{"formula": "ScTaO4 (scandium orthotantalate)", "sg": "Pmn2_1", "case": "(010) surface plane, 12.6 Å thick", "xc": "DFT (r2SCAN)", "ionization potential (IP) [eV]": 7.26}
{"formula": "WMoVSe6", "case": "neutral Mo-on-Se antisite (next to 2 Mo and 1 W) in a sheet, 27-atom host supercell", "xc": "DFT (r2SCAN)", "remark": "doubtful", "ionization potential (IP) [eV]": 4.81}
{"formula": "LuScO3", "sg": "P63/mmc", "case": "(11-20) surface, 5.3 Å film", "xc": "TM", "ionization potential (IP) [eV]": 4.57}
{"formula": "(11-20) ordered CdS0.75Te0.25 surface", "sg": "R3m", "case": "4.2 Å thick", "xc": "BLYP+D3", "ionization potential (IP) [eV]": 5.37}
{"formula": "BaYNO", "sg": "Pca21", "case": "(100) surface, 10.7 Å film", "xc": "DFT (r2SCAN)", "ionization potential (IP) [eV]": 2.69}
{"formula": "YZnPS", "case": "sheet", "xc": "DFT (PBEsol)", "ionization potential (IP) [eV]": 6.20}
{"formula": "(100) orthorhombic gadolinium orthoaluminate surface", "case": "8.0 Å thick", "xc": "HSE12s", "ionization potential (IP) [eV]": 7.44}
{"formula": "(001) SrCa2Te3 surface", "sg": "Immm", "case": "20.4 Å thick", "xc": "vdW-DF3-opt2", "ionization potential (IP) [eV]": 4.58}
{"formula": "RhSbS3", "sg": "P2_1/m", "case": "sheet, 3-layer slab", "xc": "mTASK", "ionization potential (IP) [eV]": 4.76}
{"formula": "CsRbPdSe2", "sg": "Imm2", "case": "(010) surface, 7.6 Å film", "xc": "hybrid DFT (HSE06)", "ionization potential (IP) [eV]": 4.33}
{"formula": "CuTa2O6", "sg": "P-1", "case": "(100) surface, 14.6 Å film", "xc": "DFT (r2SCAN)", "remark": "not the ground state", "ionization potential (IP) [eV]": 6.14}
{"formula": "CuV2F12", "sg": "P-1", "case": "sheet, 2-layer slab", "xc": "BEEF-vdW", "ionization potential (IP) [eV]": 8.49}